Computed values

formula	symmetry	system	functional	remark	result
amorphous SiO₂ with 4.1 OH/nm²	-	reaction O-H* + AlEt3 → O-AlEt2* + C2H6 (AlEt3 = triethylaluminium), 1.45 nm² surface unit cell, gas-phase pressure of 10 Pa	transition-state theory on HSE06-D3(BJ)//r2SCAN+rVV10	r2SCAN+rVV10 missed its lab check on sticking probabilities; one patch of a glass that a learned potential made; the slab has a lower form	Arrhenius activation energy of the reaction from the adsorbed state at 250 °C 0.16 eV; log k (base 10, k in s⁻¹) for the surface reaction from the adsorbed state at 250 °C 11.8; log10(k_rev/s⁻¹) at 250 °C -6.5; decadic logarithm of the reaction probability per incident molecule at 250 °C 0.0
β-Ga₂O₃ (C2/m) with substitutional Nb_Ga at a concentration of 1.6×10²¹ cm⁻³ (4.17% of Ga sites)	-	ordered neutral dopants, site CN = 6 (O neighbors), undoped-host lattice (r2SCAN), site sym. m, w/o SOC	TASK on r2SCAN geometries	not checked against measurements; dopant states pin the Fermi level, so the carrier count is an estimate	VBM energy of the doped crystal relative to the pristine VBM, after alignment at the host cores -0.044 eV; spectral weight retained by the valence band edge 98 %; Nb character of the VBM 0.1 %; spin splitting at the top of the valence band (E_minority − E_majority) 0.001 eV; host-core-aligned shift of the conduction band minimum (CBM) with doping 0.112 eV; CBM spectral weight 91 %
Cu₃P	P3̄m1	r2SCAN-relaxed structure	LAK + Boltzmann transport with a constant relaxation time	the same calculation in r2SCAN missed its lab check on Hall coefficients for a constant mean free path; the lattice has imaginary phonons at 295 K in one or more functionals; a component's sign depends on the scattering that is assumed	low-field Hall coefficient R0 for H ∥ a at T = 295 K -0.536 ×10⁻¹⁰ m³/C; low-field ordinary Hall coefficient RH at 295 K for B ∥ c 1.46 ×10⁻¹⁰ m³/C; low-field ordinary Hall constant at 295 K, averaged over field directions (positive if hole-like) 0.131 ×10⁻¹⁰ m³/C
N on O's site in amorphous In2O3	-	at an O site originally bonded to In at 2.06 Å, In at 2.13 Å, In at 2.21 Å, In at 2.44 Å	r2SCAN meta-GGA	a learned potential made the glass; not checked against measurements, and a related check on crystals missed; a single hole may be bound too weakly; one site in one model; in a larger cell the conduction band may take its electrons	(0/+1) CTL below the CBM 0.21 eV; (0/+1) CTL above the VBM 0.71 eV
GaP	-	Al_Ga center, atoms exchanged with reservoirs of the pure elements	HSE06 hybrid DFT	not checked against measurements	energy of defect formation with the Fermi level at the gap centre -0.41 eV; favored charge state for the Fermi level at the gap center 0.00 e; formation energy (charge 0, Fermi level at VBM) -0.41 eV
CH₃N(CH₂)CH₂CH₂N(CH₃)CH₃ on Ni/Si-terminated NiSi(111)	-	-	optB88-vdW//rev-vdW-DF2	the same calculation in rev-vdW-DF2 missed its lab check	ΔEf (vs. CH₄(g), NH₃(g), H₂(g)) 4.18 eV
InGaZnO₄ (amorphous, low density, 5.24 g/cm³)	-	In atom (neighbours O at 2.06, 2.10, 2.14, 2.24, 2.51 and 2.54 Å; nearest metal Zn at 3.13 Å; 4.77 Å from the defect) at an O vacancy (charge +1; the missing O was bonded to 2 Ga and 1 Zn; nearest metals Zn at 1.8 Å, Ga at 1.8 Å, Ga at 2.8 Å, Ga at 3.7 Å and In at 3.9 Å)	HSE06 on r2SCAN geometries	not checked against measurements; a learned potential made the glass; this method's Ga and In couplings were 30 to 70% too small in two measured radicals; the isotropic part lacks core polarization; this form is never the stable one in HSE06	¹¹⁵In isotropic hyperfine coupling constant 79.6 MHz; weakest principal hyperfine coupling to the indium-115 nucleus 77.3 MHz; A_mid(¹¹⁵In) (hyperfine principal value of intermediate magnitude) 77.5 MHz; strongest principal hyperfine coupling to the indium-115 nucleus 84.1 MHz
a free-standing (-101) film of 8 cation layers cut from monoclinic (P21/c) HfO2	-	with 4 H2O taken up on each face per 35 Å² cell	r2SCAN on r2SCAN+rVV10 geometries	not checked against measurements; some molecules are loosely bound and turn easily; sensitive to the arrangement of H	vacuum-level difference ΔE_vac between the two sides (absolute value) 0.01 eV
Co(Me-amd)2 adsorbed on Co(0001)	-	Me-amd: N,N'-dimethylacetamidinate	r2SCAN+rVV10//rev-vdW-DF2	the same calculation in rev-vdW-DF2 missed its lab check; its magnetic state may differ from rev-vdW-DF2's; may be bound too weakly, as this method favours another spin	adsorption energy, with more negative values meaning stronger binding -3.56 eV; formation energy relative to Co(s), CH₄(g), NH₃(g) and H₂(g) 8.28 eV
GaN	-	Zn_Ga center, net charge -1 per defect, number density 1 x 10^20/cm^3, scattering by free charge carriers excluded	HSE06 (partly with r2SCAN force constants) + T-matrix and Boltzmann transport	the same calculation in r2SCAN missed its lab check on dopants that give free carriers; the defect's scattering is probably a little low	κ_lat perpendicular to c at 300 K 192 W/m-K; c-axis lattice thermal conductivity κL at 300 K 186 W/m-K
H segregant at the coincidence interface between Ir(111) and β-Si₃N₄(0001)	-	interfacial solute density of one atom per 1.60 nm², 25:3 surface cells in coincidence at 30°, Si₃N₄ side strained by 3.2% and 3.2%	RPBE	the same calculation in r2SCAN missed its lab check; an idealized interface, with no sites tried inside the Si3N4; includes a transfer of charge that parted faces wouldn't have	Δ(2γ_int) per solute atom in the Rice-Wang model, solute on the Si₃N₄ fracture surface (negative = embrittling) -0.58 eV
wurtzite GaN doped with 50% Y on the cation sites	-	unstressed, disorder represented by a single Ga₂₄Y₂₄N₄₈ quasirandom cell	GGA-PBEsol	the same calculation in r2SCAN+rVV10 missed its lab check	high-frequency relative permittivity ε∞ perpendicular to c 6.67; out-of-plane optical dielectric constant (parallel to c) 6.82
cubic diamond (C)	-	Cᵢ–Hᵢ center, charge 0, spin 1/2, about Cs symmetry, nucleus: C with 4 C at 1.49 to 1.56 Å, 2.21 Å from the atom with the most spin, mean of 2 alike	HSE06 hybrid DFT	-	principal ¹³C hyperfine coupling constant of smallest magnitude 33.7 MHz; intermediate-magnitude principal value of the ¹³C hyperfine tensor 34.4 MHz; ¹³C hyperfine principal value Azz (largest in magnitude) 44.2 MHz; core spin-polarisation contribution to the ¹³C Fermi contact term -2.24 MHz
wurtzite Al₀.₇₅Sc₀.₂₅N with 12.5% Mg on the cation sublattice compensated by V_N on 4.17% of N sites	-	unstressed, disorder represented by a single Al₃₀Sc₁₂Mg₆N₄₆ quasirandom cell	DFT-LDA	the same calculation in r2SCAN+rVV10 missed its lab check	high-frequency relative permittivity ε∞ perpendicular to c 5.35; out-of-plane optical dielectric constant (parallel to c) 5.72
β-Si₃N₄	-	Al_Si–C_Si center, charge 0, C1 symmetry, local vibrational mode: the highest of 3	r2SCAN meta-GGA	-	harmonic vibrational wavenumber 1315 cm-1; harmonic vibrational wavenumber after ¹²C → ¹³C isotopic substitution of the defect's C 1283 cm-1; harmonic wavenumber after ¹⁴N → ¹⁵N isotope substitution at an N site 1.36 Å from the defect C atom 1306 cm-1
loss of H⁺ from [Ce(HO₂)(H₂O)₆]²⁺ to form [Ce(HO₂)(OH)(H₂O)₅]⁺ in aqueous solution	-	ligand, in any protonation state: peroxide	r2SCAN-D4/SMD//B3LYP-D4 with 12 explicit outer waters	the same calculation in ωB97M-V/SMD missed its lab check; the method's mean absolute error on like measurements is 2.6 log units; Ce's f orbital was held fixed, which can move it by several kJ/mol	acid dissociation exponent at 25 °C 5.8
Al2Cl6 adsorbed on hydroxylated α-Al2O3(0001), with 15.3 bridging OH per nm²	-	coverage 0.73 per nm², intact	r2SCAN+rVV10	partly dissociated, with a bond stretched by over 18%	surface preparation energy (distortion to the adsorption geometry) 1.82 eV; distortion energy of the adsorbate, E_dist,ads 4.21 eV; adsorbate-surface interaction energy relative to the deformed fragments -9.28 eV; ΔEc,nl on adsorption (nonlocal dispersion term) -0.64 eV
Al3Zr	Pm-3m	antisite disorder, long-range order parameter 0.74, where 1 is ordered and 0 random	r2SCAN on PBEsol geometries	-	electronic density of states at the Fermi energy, N(EF) 0.41 states/(eV atom); per-atom energy increase over the pristine crystal 0.132 eV per atom
wurtzite Al₀.₇₅Sc₀.₂₅N with substitutional Be (2.08% of cations) and substitutional O (2.08% of anions)	-	unstressed single-domain crystal, disorder represented by a single Al₃₅Sc₁₂BeN₄₇O quasirandom cell	GGA-PBEsol	the same calculation in r2SCAN+rVV10 missed its lab check	d33 piezoelectric coefficient 18.9 pm/V; d31 piezoelectric coefficient -6.9 pm/V; d15 piezoelectric coefficient -2.7 pm/V; d33,f with in-plane substrate clamping, along c 10.92 pm/V
HfBi₂	Pnnm	r²SCAN meta-GGA geometry, axes labelled b, a, c from longest to shortest	r2SCAN + Boltzmann transport with a constant mean free path	this method missed its lab check; without dispersion, so weakly bound layers or chains may lie too far apart; the mean Hall coefficient's sign depends on the scattering that is assumed; the bands' parts of the mean Hall coefficient nearly cancel, so unequal scattering could change even its sign; so anisotropic that a polycrystal's value can lie far from the mean	low-field Hall coefficient R0 for H ∥ a at T = 295 K 35.4 ×10⁻¹⁰ m³/C; weak-field ordinary Hall coefficient at 295 K with the magnetic field along the b axis 21.6 ×10⁻¹⁰ m³/C; low-field ordinary Hall coefficient RH at 295 K for B ∥ c 1.33 ×10⁻¹⁰ m³/C; low-field ordinary Hall constant at 295 K, averaged over field directions (positive if hole-like) 19.5 ×10⁻¹⁰ m³/C
reaction MoCp2* → Mo(Cp)* + (Cp)* on Mo/N-terminated β-Mo2N(001)	-	-	harmonic transition-state theory on rev-vdW-DF2	this method missed its lab check on barriers	log10 of the forward rate constant in s⁻¹ at 200 °C 9.0; log10 of the forward rate constant in s⁻¹ at 300 °C 9.9; log10 of the forward rate constant in s⁻¹ at 400 °C 10.6; log10 of the reverse reaction rate per site in s⁻¹ at unit coverages and 300 °C 9.5
C at the (10-12)[1-210] symmetric tilt grain boundary in hcp Ru	-	one solute atom per 0.69 nm²	r2SCAN meta-GGA	only its sign was checked against measurements	Rice-Wang embrittlement energy per solute atom, signed negative for embrittlers and positive for cohesion enhancers, solute at its lowest-energy site on either fracture surface -1.09 eV; change in ideal work of separation per area, solute in its most stable free-surface site on either side -0.25 J/m2
monoclinic (P21/c) HfO2 with Ga on 12.5% of the cation sites and Ta on 12.5% of the cation sites	-	stress-free, one quasi-random Hf24Ga4Ta4O64 cell	r2SCAN+rVV10	-	monoclinic angle β 98.6 degrees; cell volume divided by the number of cation sites 33.56 Å3
the reaction CH3CH(CH3)NC(CH3)NC(CH2)CH3* → CH3CH(CH3)NC(CH3)NC(CH)CH3* + H* on Al/Ni-terminated NiAl(110)	-	-	harmonic transition-state theory on r2SCAN+rVV10//rev-vdW-DF2	the same calculation in rev-vdW-DF2 missed its lab check on barriers	log10 of the forward rate constant in s⁻¹ at 200 °C 6.8; log10 of the forward rate constant in s⁻¹ at 300 °C 8.0; log10 of the forward rate constant in s⁻¹ at 400 °C 8.9; log10 of the reverse reaction rate per site in s⁻¹ at unit coverages and 300 °C 5.0